Relaxed structures from a DFT study of N on Si's site at the Si core of the Frank partial of vacancy type in SiC (P63mc)

They can include metastable forms and reference structures, such as a clean host or a free molecule. Learned potentials proposed many of the starting structures, and made any amorphous part.

The defect in the dipole's cell (C360NSi359, charge +1), relaxed in r2SCAN:
720
Lattice="15.9459 -19.0004 0.0069 16.0182 19.0004 0.1043 0 0 12.3107" pbc="T T T"
Si 21.267 -10.879 0.048
C 15.934 -9.073 0.033
C 21.253 -8.988 0.057
Si 19.472 -8.434 0.051
Si 24.797 -8.027 0.071
C 14.19 -6.491 0.052
C 19.476 -6.545 0.073
C 24.795 -6.149 0.069
Si 15.974 -5.932 0.069
Si 21.229 -5.865 0.075
C 16.021 -4.061 0.103
C 21.239 -3.998 0.093
C 10.704 -3.71 0.069
Si 17.781 -3.441 0.107
Si 12.542 -3.337 0.103
C 17.858 -1.567 0.142
Si 21.293 -0.935 0.119
C 8.99 2.869 0.122
C 19.496 3.418 0.147
Si 21.256 3.979 0.134
Si 16.032 4.059 0.149
C 10.691 5.611 0.118
Si 7.121 5.752 0.069
C 21.285 5.835 0.108
C 16.013 5.932 0.121
Si 12.459 6.382 0.119
Si 17.773 6.571 0.112
C 7.13 7.662 0.068
C 12.468 8.262 0.099
C 17.77 8.463 0.091
Si 10.66 8.692 0.091
Si 15.992 9.082 0.092
C 10.661 10.578 0.073
C 12.685 -1.511 0.184
Si 10.975 -0.869 0.235
Si 16.119 -0.936 0.156
C 16.122 0.931 0.189
C 21.226 0.898 0.249
Si 19.502 1.549 0.199
Si 14.385 1.552 0.206
C 14.295 3.413 0.161
Si 10.734 3.751 0.155
C 11.041 0.92 0.294
Si 9.221 1.027 0.4
Si 6.356 0.231 1.227
C 7.995 -3.32 1.41
Si 4.457 -2.306 1.424
C 4.493 -0.356 1.351
Si 0.8 0.33 1.437
C 16.792 -16.747 1.477
C 18.624 -14.196 1.525
C 13.25 -14.023 1.508
Si 15.046 -13.476 1.52
C 15.047 -11.564 1.547
C 9.731 -11.117 1.521
Si 13.287 -10.825 1.54
C 7.944 -8.398 1.504
Si 11.511 -8.152 1.542
C 6.162 -5.679 1.481
Si 7.967 -5.228 1.466
C 2.627 -2.901 1.453
C 6.352 2.288 1.483
Si 2.674 2.882 1.475
Si 20.413 -13.514 1.552
C 20.405 -11.583 1.578
Si 18.611 -10.994 1.565
C 18.597 -9.095 1.583
C 13.264 -8.935 1.558
C 23.926 -8.735 1.606
Si 16.828 -8.457 1.579
Si 22.122 -8.293 1.599
C 16.838 -6.568 1.604
C 22.123 -6.415 1.613
C 11.514 -6.27 1.559
Si 18.602 -5.94 1.615
Si 13.333 -5.834 1.593
Si 23.873 -5.673 1.605
C 18.633 -4.067 1.641
C 13.39 -3.985 1.638
C 23.854 -3.825 1.606
Si 15.172 -3.42 1.648
Si 20.379 -3.414 1.642
Si 9.812 -3.012 1.611
Si 25.486 -2.852 1.607
C 29.107 -2.917 1.585
Si 23.959 -1.026 1.616
C 30.9 -0.296 1.56
N 23.954 0.779 1.637
C 27.419 2.572 1.565
Si 29.232 3.055 1.58
Si 8.04 3.312 1.635
Si 23.923 3.723 1.581
C 8.033 5.224 1.621
C 23.951 5.583 1.607
Si 25.761 5.985 1.608
Si 9.779 6.104 1.648
Si 20.421 6.499 1.641
C 9.798 7.991 1.631
Si 7.984 8.383 1.609
C 15.123 8.428 1.635
C 20.421 8.38 1.622
Si 23.998 8.712 1.612
Si 13.329 8.95 1.634
Si 18.658 9.075 1.626
C 13.317 10.853 1.614
C 18.643 10.974 1.61
Si 11.509 11.314 1.609
Si 22.202 11.41 1.605
Si 16.859 11.635 1.609
C 11.491 13.238 1.599
C 16.84 13.559 1.592
Si 13.218 14.1 1.593
Si 18.639 14.174 1.583
Si 14.975 16.762 1.569
C 15.268 -1.555 1.694
C 20.464 -1.551 1.676
Si 13.541 -0.915 1.721
Si 18.707 -0.944 1.687
Si 27.276 0.65 1.659
C 18.697 0.922 1.743
Si 16.955 1.562 1.729
C 11.68 3.325 1.706
C 22.135 3.293 1.664
C 16.9 3.438 1.691
Si 13.41 3.994 1.695
Si 18.644 4.054 1.682
C 13.373 5.846 1.663
C 18.646 5.927 1.654
Si 15.126 6.541 1.657
C 9.946 -1.179 1.803
C 13.566 0.928 1.754
Si 11.825 1.509 1.807
Si 22.147 1.454 1.759
C 8.761 -0.068 2.049
C 7.28 -0.56 2.615
Si 7.178 -2.512 2.905
Si 3.571 0.308 2.925
C 24.968 1.312 2.869
C 14.062 -16.679 3.016
Si 15.893 -16.088 3.024
Si 8.845 -7.856 3.043
C 8.828 -5.956 3.022
Si 5.311 -4.95 3.012
C 5.343 -3.005 2.974
C 1.722 -0.321 2.966
C 3.592 2.24 3.006
C 24.771 2.837 3.043
Si 5.41 2.911 3.031
C 15.924 -14.166 3.054
Si 17.723 -13.551 3.068
Si 12.389 -13.303 3.052
C 17.721 -11.633 3.097
C 12.382 -11.392 3.074
Si 15.947 -10.966 3.092
Si 21.268 -10.879 3.124
Si 10.636 -10.579 3.064
C 15.935 -9.073 3.112
C 21.254 -8.987 3.131
C 10.598 -8.688 3.073
Si 14.176 -8.368 3.103
Si 19.471 -8.435 3.129
Si 24.798 -8.026 3.143
C 14.19 -6.491 3.129
C 24.797 -6.147 3.141
Si 15.975 -5.932 3.147
Si 10.656 -5.575 3.097
Si 26.513 -5.235 3.137
C 10.703 -3.71 3.146
C 26.479 -3.275 3.13
Si 28.174 -2.315 3.123
C 28.128 -0.246 3.106
Si 30.003 0.373 3.107
Si 26.585 3.314 3.115
C 5.388 4.876 3.083
C 26.6 5.225 3.146
Si 7.121 5.752 3.147
Si 23.088 6.302 3.137
C 7.13 7.662 3.146
C 23.083 8.18 3.147
C 10.662 10.578 3.148
C 21.306 10.838 3.145
Si 14.175 11.56 3.149
Si 19.54 11.583 3.145
C 14.146 13.504 3.133
C 19.527 13.505 3.126
Si 15.93 14.192 3.128
C 15.903 16.123 3.11
Si 17.73 16.753 3.095
C 19.475 -6.548 3.15
Si 21.227 -5.87 3.156
C 16.02 -4.061 3.181
C 21.236 -4.009 3.175
Si 17.781 -3.442 3.186
Si 12.541 -3.337 3.181
Si 22.968 -3.34 3.163
C 17.859 -1.568 3.223
C 23.067 -1.483 3.166
Si 16.119 -0.937 3.234
Si 21.315 -0.944 3.235
C 8.99 2.869 3.199
C 14.296 3.412 3.238
C 19.512 3.412 3.218
Si 10.734 3.751 3.232
Si 21.272 3.961 3.205
Si 16.033 4.059 3.226
C 10.691 5.611 3.195
C 21.291 5.822 3.17
C 16.013 5.932 3.198
Si 12.458 6.382 3.197
Si 17.773 6.57 3.189
C 12.468 8.262 3.176
C 17.77 8.462 3.168
Si 10.66 8.692 3.168
Si 21.327 8.946 3.155
Si 15.992 9.081 3.17
C 15.974 10.985 3.151
C 12.685 -1.512 3.262
Si 10.975 -0.869 3.312
C 16.124 0.928 3.265
C 21.373 0.898 3.326
Si 19.576 1.547 3.271
Si 14.387 1.552 3.283
C 11.041 0.92 3.371
Si 9.22 1.027 3.477
C 25.242 0.514 4.233
Si 6.356 0.231 4.306
C 4.493 -0.356 4.431
Si 7.967 -5.228 4.543
C 7.994 -3.32 4.488
C 2.626 -2.901 4.532
Si 4.457 -2.306 4.503
Si 0.803 0.329 4.52
C 16.793 -16.748 4.557
C 18.624 -14.197 4.603
C 13.241 -14.038 4.586
Si 15.041 -13.485 4.596
Si 20.413 -13.514 4.629
C 15.044 -11.569 4.624
C 9.731 -11.115 4.6
Si 18.611 -10.994 4.644
Si 13.287 -10.825 4.617
C 13.264 -8.934 4.634
C 7.944 -8.398 4.58
Si 11.511 -8.152 4.618
C 11.514 -6.27 4.636
C 6.162 -5.679 4.558
Si 24.209 -1.073 4.579
C 30.911 -0.299 4.642
Si 27.206 0.541 4.575
C 6.352 2.288 4.561
Si 2.674 2.882 4.554
Si 23.906 3.725 4.632
C 23.952 5.59 4.645
Si 14.978 16.761 4.649
C 20.405 -11.583 4.655
C 18.598 -9.095 4.662
C 23.926 -8.737 4.682
Si 16.828 -8.457 4.658
Si 22.119 -8.302 4.678
C 16.839 -6.568 4.683
C 22.117 -6.432 4.691
Si 18.603 -5.94 4.692
Si 13.333 -5.834 4.67
Si 23.866 -5.707 4.689
C 18.634 -4.066 4.719
C 13.39 -3.985 4.716
C 23.847 -3.888 4.688
Si 15.172 -3.42 4.726
Si 20.38 -3.411 4.722
Si 9.812 -3.012 4.689
Si 25.487 -2.946 4.682
C 29.111 -2.922 4.663
C 27.389 2.518 4.651
Si 29.208 3.031 4.666
Si 8.04 3.312 4.712
C 8.033 5.224 4.699
C 13.373 5.846 4.739
C 18.648 5.925 4.727
Si 25.762 5.988 4.684
Si 9.779 6.104 4.726
Si 15.126 6.54 4.733
Si 20.423 6.494 4.709
C 9.799 7.99 4.709
Si 7.985 8.382 4.686
C 15.123 8.428 4.712
C 20.423 8.377 4.695
Si 23.998 8.712 4.686
Si 13.329 8.949 4.711
Si 18.659 9.074 4.701
C 13.317 10.853 4.691
C 18.643 10.973 4.687
Si 11.508 11.313 4.683
Si 22.202 11.41 4.682
Si 16.859 11.635 4.687
C 11.49 13.239 4.669
C 16.84 13.558 4.67
Si 13.218 14.098 4.67
Si 18.638 14.174 4.661
C 15.268 -1.555 4.771
C 20.461 -1.548 4.765
Si 13.541 -0.915 4.799
Si 18.712 -0.942 4.767
C 13.565 0.927 4.83
C 18.722 0.924 4.8
Si 16.969 1.562 4.793
C 11.68 3.325 4.783
C 22.109 3.334 4.75
C 16.904 3.438 4.764
Si 13.41 3.994 4.772
Si 18.65 4.051 4.755
C 9.945 -1.179 4.88
Si 11.825 1.509 4.884
Si 22.193 1.496 4.946
C 8.761 -0.068 5.127
C 7.28 -0.56 5.693
Si 24.477 1.271 5.854
Si 7.178 -2.512 5.982
C 1.722 -0.322 6.048
Si 3.57 0.307 6.005
C 14.05 -16.69 6.096
Si 15.884 -16.094 6.101
C 15.919 -14.171 6.131
Si 17.719 -13.553 6.145
Si 12.39 -13.298 6.129
Si 10.639 -10.576 6.141
Si 8.845 -7.856 6.12
C 8.828 -5.956 6.099
Si 5.311 -4.95 6.09
C 5.343 -3.005 6.052
C 28.051 -0.266 6.147
C 3.591 2.239 6.085
Si 5.409 2.911 6.109
C 17.72 -11.635 6.175
C 12.386 -11.387 6.152
Si 15.945 -10.969 6.169
Si 21.267 -10.882 6.203
C 15.934 -9.074 6.189
C 21.253 -8.993 6.21
C 10.598 -8.685 6.15
Si 14.176 -8.368 6.181
Si 19.472 -8.434 6.207
Si 24.799 -8.036 6.225
C 14.19 -6.491 6.207
C 19.478 -6.545 6.228
C 24.8 -6.164 6.224
Si 15.975 -5.932 6.224
Si 21.232 -5.865 6.232
Si 10.656 -5.575 6.175
Si 26.517 -5.256 6.22
C 21.247 -3.996 6.249
C 10.703 -3.71 6.224
Si 22.985 -3.31 6.216
C 26.484 -3.321 6.214
Si 28.154 -2.326 6.197
C 23.148 -1.407 6.184
Si 29.967 0.362 6.171
C 24.719 3.074 6.165
Si 26.56 3.322 6.196
C 5.388 4.875 6.161
C 26.611 5.239 6.22
Si 7.121 5.751 6.225
Si 23.085 6.302 6.206
C 7.13 7.661 6.223
C 23.084 8.181 6.219
C 17.771 8.462 6.244
Si 10.662 8.689 6.245
Si 21.326 8.946 6.23
Si 15.993 9.081 6.247
C 10.665 10.574 6.225
C 21.305 10.838 6.222
C 15.974 10.985 6.229
Si 14.174 11.559 6.227
Si 19.539 11.583 6.222
C 14.144 13.502 6.212
C 19.526 13.505 6.204
Si 15.928 14.192 6.207
C 15.901 16.122 6.19
Si 17.729 16.752 6.174
C 16.021 -4.061 6.259
Si 17.782 -3.44 6.263
Si 12.541 -3.337 6.258
C 17.858 -1.566 6.299
C 12.684 -1.512 6.339
Si 16.12 -0.936 6.31
Si 21.346 -0.92 6.299
C 16.13 0.93 6.333
C 8.99 2.869 6.277
C 14.296 3.412 6.313
C 19.499 3.417 6.299
Si 10.734 3.751 6.31
Si 21.257 3.979 6.285
Si 16.034 4.058 6.3
C 10.691 5.611 6.273
C 21.284 5.837 6.25
C 16.014 5.931 6.274
Si 12.459 6.381 6.274
Si 17.774 6.57 6.264
C 12.47 8.26 6.254
Si 10.974 -0.869 6.39
C 11.04 0.92 6.448
C 21.277 0.91 6.434
Si 19.541 1.548 6.361
Si 14.389 1.552 6.355
Si 9.22 1.027 6.555
Si 6.356 0.231 7.384
C 4.492 -0.357 7.509
C 25.257 0.45 7.493
C 16.787 -16.751 7.635
C 6.162 -5.68 7.636
Si 7.967 -5.228 7.621
C 7.995 -3.321 7.566
C 2.625 -2.901 7.61
Si 4.456 -2.306 7.581
Si 0.789 0.327 7.595
C 6.352 2.288 7.639
Si 2.67 2.88 7.631
C 18.622 -14.198 7.68
C 13.238 -14.039 7.663
Si 15.037 -13.487 7.674
Si 20.411 -13.515 7.707
C 15.044 -11.57 7.702
C 20.404 -11.585 7.733
C 9.734 -11.108 7.677
Si 18.61 -10.995 7.721
Si 13.288 -10.824 7.695
C 18.597 -9.095 7.739
C 13.264 -8.933 7.713
Si 16.828 -8.457 7.735
C 7.943 -8.397 7.657
Si 11.511 -8.151 7.696
C 11.514 -6.269 7.714
Si 13.333 -5.834 7.748
C 29.101 -2.923 7.742
Si 24.217 -1.109 7.694
C 30.883 -0.303 7.716
Si 27.183 0.534 7.66
C 27.371 2.517 7.727
Si 29.195 3.027 7.741
Si 23.884 3.787 7.721
C 23.941 5.631 7.74
C 16.838 13.559 7.749
Si 13.214 14.097 7.749
Si 18.637 14.174 7.739
Si 14.967 16.759 7.727
C 23.925 -8.741 7.761
Si 22.118 -8.304 7.754
C 16.839 -6.568 7.76
C 22.114 -6.434 7.767
Si 18.604 -5.939 7.769
Si 23.86 -5.708 7.761
C 18.637 -4.065 7.795
C 13.39 -3.985 7.793
C 23.834 -3.885 7.758
Si 15.172 -3.419 7.802
Si 20.385 -3.408 7.794
Si 9.812 -3.012 7.767
Si 25.488 -2.973 7.758
C 15.266 -1.554 7.846
C 20.477 -1.547 7.829
Si 18.716 -0.94 7.839
Si 8.04 3.312 7.79
C 16.896 3.439 7.843
C 22.096 3.352 7.831
Si 13.411 3.994 7.849
Si 18.64 4.056 7.832
C 8.033 5.224 7.776
C 13.374 5.846 7.817
C 18.645 5.93 7.805
Si 25.761 5.997 7.76
Si 9.78 6.104 7.804
Si 15.128 6.54 7.811
Si 20.419 6.506 7.788
C 9.8 7.99 7.787
Si 7.984 8.379 7.765
C 15.125 8.427 7.79
C 20.422 8.385 7.773
Si 23.997 8.713 7.763
Si 13.331 8.948 7.789
Si 18.658 9.076 7.779
C 13.319 10.85 7.77
C 18.642 10.975 7.765
Si 11.51 11.308 7.764
Si 22.201 11.409 7.759
Si 16.858 11.636 7.765
C 11.492 13.227 7.753
Si 13.54 -0.914 7.875
C 13.567 0.928 7.905
C 18.688 0.925 7.885
Si 16.951 1.563 7.874
C 11.681 3.325 7.86
C 9.945 -1.179 7.958
Si 11.826 1.51 7.96
Si 22.156 1.51 8.016
C 8.761 -0.068 8.204
C 7.281 -0.56 8.771
Si 24.451 1.269 8.987
C 5.343 -3.005 9.129
Si 7.178 -2.512 9.06
C 1.713 -0.323 9.123
Si 3.567 0.307 9.081
C 14.043 -16.69 9.172
Si 15.879 -16.095 9.178
C 15.917 -14.172 9.209
Si 17.718 -13.554 9.223
Si 12.387 -13.299 9.205
C 12.385 -11.388 9.23
Si 15.944 -10.969 9.246
Si 10.639 -10.574 9.219
C 10.598 -8.684 9.229
Si 8.844 -7.857 9.198
C 8.828 -5.957 9.178
Si 5.311 -4.95 9.168
C 28.029 -0.263 9.242
C 3.59 2.239 9.161
Si 5.409 2.91 9.187
C 24.702 3.079 9.245
C 5.387 4.875 9.239
C 17.719 -11.635 9.253
Si 21.267 -10.882 9.28
C 15.934 -9.074 9.266
C 21.252 -8.993 9.288
Si 14.176 -8.368 9.259
Si 19.472 -8.434 9.284
Si 24.798 -8.034 9.302
C 14.19 -6.49 9.284
C 19.476 -6.546 9.305
C 24.796 -6.161 9.3
Si 15.975 -5.931 9.301
Si 21.23 -5.868 9.308
Si 10.656 -5.575 9.253
Si 26.515 -5.258 9.3
C 16.021 -4.06 9.335
C 21.243 -4 9.326
C 10.703 -3.71 9.302
Si 17.781 -3.441 9.338
Si 12.541 -3.337 9.336
Si 22.978 -3.317 9.294
C 26.481 -3.326 9.297
Si 28.146 -2.323 9.278
C 23.139 -1.415 9.271
Si 29.95 0.362 9.254
Si 26.549 3.32 9.271
C 26.606 5.239 9.296
Si 7.121 5.751 9.303
C 21.279 5.85 9.329
Si 23.079 6.322 9.291
Si 17.774 6.572 9.343
C 7.13 7.66 9.302
C 23.081 8.194 9.302
C 12.47 8.261 9.332
C 17.772 8.463 9.323
Si 10.662 8.69 9.324
Si 21.324 8.95 9.311
Si 15.993 9.082 9.325
C 10.664 10.575 9.306
C 21.304 10.84 9.301
C 15.973 10.986 9.307
Si 14.173 11.56 9.306
Si 19.538 11.584 9.3
C 14.142 13.505 9.292
C 19.526 13.505 9.281
Si 15.926 14.193 9.285
C 15.896 16.123 9.268
Si 17.725 16.752 9.252
C 17.855 -1.567 9.37
C 12.685 -1.511 9.417
Si 16.117 -0.935 9.385
Si 21.337 -0.923 9.37
C 16.118 0.931 9.414
Si 14.383 1.553 9.435
Si 19.514 1.551 9.433
C 8.991 2.869 9.355
C 14.294 3.413 9.393
C 19.489 3.421 9.376
Si 10.735 3.751 9.387
Si 21.241 3.996 9.357
Si 16.031 4.059 9.38
C 10.692 5.611 9.351
C 16.014 5.933 9.353
Si 12.46 6.381 9.352
Si 10.975 -0.869 9.467
C 11.042 0.92 9.526
C 21.248 0.909 9.502
Si 9.221 1.027 9.632
Si 6.356 0.231 10.46
C 7.995 -3.321 10.643
C 4.492 -0.357 10.585
C 16.788 -16.75 10.71
C 13.236 -14.04 10.74
C 7.943 -8.398 10.738
C 6.162 -5.68 10.714
Si 7.967 -5.228 10.699
C 2.625 -2.901 10.686
Si 4.456 -2.306 10.657
Si 0.788 0.329 10.674
C 25.219 0.451 10.692
C 6.352 2.288 10.716
Si 2.672 2.88 10.708
C 18.623 -14.198 10.757
Si 15.037 -13.487 10.752
Si 20.412 -13.515 10.785
C 15.043 -11.57 10.78
C 20.404 -11.583 10.811
C 9.734 -11.108 10.754
Si 18.61 -10.994 10.798
Si 13.287 -10.824 10.772
C 18.598 -9.094 10.817
C 13.264 -8.933 10.79
C 23.925 -8.737 10.84
Si 16.828 -8.457 10.812
Si 22.117 -8.302 10.832
Si 11.511 -8.151 10.775
C 16.838 -6.568 10.837
C 22.113 -6.433 10.845
C 11.514 -6.269 10.792
Si 18.602 -5.94 10.847
Si 13.333 -5.834 10.826
Si 23.858 -5.707 10.837
C 23.831 -3.886 10.837
Si 9.813 -3.012 10.844
Si 25.481 -2.969 10.834
C 29.095 -2.913 10.825
Si 24.193 -1.119 10.795
C 30.874 -0.299 10.798
Si 27.16 0.545 10.777
C 27.366 2.517 10.805
Si 29.194 3.028 10.816
Si 23.876 3.797 10.794
C 23.94 5.635 10.822
Si 25.761 5.997 10.838
Si 7.984 8.381 10.843
Si 23.997 8.712 10.845
C 13.316 10.853 10.848
C 18.642 10.974 10.843
Si 11.508 11.313 10.846
Si 22.201 11.409 10.838
Si 16.858 11.636 10.842
C 11.487 13.239 10.84
C 16.839 13.559 10.825
Si 13.212 14.102 10.83
Si 18.638 14.174 10.816
Si 14.964 16.762 10.807
C 18.633 -4.067 10.872
C 13.39 -3.984 10.871
Si 15.173 -3.419 10.88
Si 20.378 -3.413 10.868
C 15.268 -1.554 10.925
C 20.454 -1.554 10.891
Si 18.702 -0.941 10.911
Si 8.041 3.312 10.868
C 11.68 3.325 10.939
C 16.895 3.44 10.923
C 22.082 3.37 10.897
Si 13.41 3.994 10.928
Si 18.64 4.057 10.914
C 8.033 5.224 10.854
C 13.374 5.846 10.896
C 18.646 5.93 10.887
Si 9.78 6.104 10.881
Si 15.127 6.541 10.889
Si 20.42 6.502 10.873
C 9.799 7.99 10.865
C 15.124 8.428 10.868
C 20.423 8.383 10.856
Si 13.329 8.949 10.867
Si 18.658 9.076 10.859
C 9.946 -1.179 11.036
Si 13.541 -0.914 10.954
C 13.566 0.928 10.986
C 18.676 0.925 10.963
Si 11.826 1.509 11.04
Si 16.942 1.563 10.953
Si 22.088 1.533 11.058
C 8.762 -0.068 11.282
C 7.281 -0.56 11.848
Si 24.262 1.332 12.031
Si 7.178 -2.512 12.137
C 14.056 -16.68 12.247
Si 5.312 -4.95 12.245
C 5.344 -3.005 12.206
C 1.719 -0.322 12.198
Si 3.569 0.307 12.157
C 3.591 2.24 12.238
Si 15.89 -16.09 12.253
C 15.921 -14.168 12.286
Si 17.721 -13.552 12.3
Si 12.389 -13.298 12.283
C 17.72 -11.634 12.33
C 12.384 -11.388 12.307
Si 15.946 -10.967 12.323
Si 10.638 -10.576 12.297
C 10.598 -8.686 12.308
Si 14.176 -8.368 12.336
Si 8.845 -7.856 12.276
C 8.829 -5.956 12.255
Si 10.656 -5.575 12.331
C 23.085 -1.426 12.336
Si 29.963 0.379 12.346
Si 5.409 2.911 12.264
C 24.711 3.069 12.317
Si 26.558 3.32 12.34
C 5.388 4.875 12.316
C 15.9 16.123 12.343
Si 17.728 16.753 12.328
Si 26.508 -5.24 12.386
Si 22.969 -3.315 12.368
C 26.465 -3.284 12.387
Si 28.143 -2.309 12.365
C 27.996 -0.237 12.353
C 26.606 5.234 12.374
Si 23.086 6.301 12.383
C 23.084 8.179 12.386
Si 21.327 8.946 12.392
C 21.306 10.838 12.379
C 15.974 10.986 12.385
Si 14.174 11.561 12.383
Si 19.539 11.583 12.378
C 14.145 13.505 12.368
C 19.527 13.504 12.359
Si 15.928 14.193 12.361
